DFT results

hydroxylated (101) face of α-cristobalite SiO2 with 4.9 OH nm⁻² present as single silanols, band of the symmetric C-H stretch of CH3 bonded to Si (3 modes per cell) at the reacting site before the step O-SiMe3* + HfCl4 → O-HfCl3* + SiMe3Cl (earlier: SiMe3(NMe2) binds at O-H and loses NMe2 as HNMe2), in-plane cell area of 1.6 nm² by GGA-PBEsol (remark: not checked against measurements; rough, from few k-points) -> I_IR per cell (in-plane, x + y) 6.9 km/mol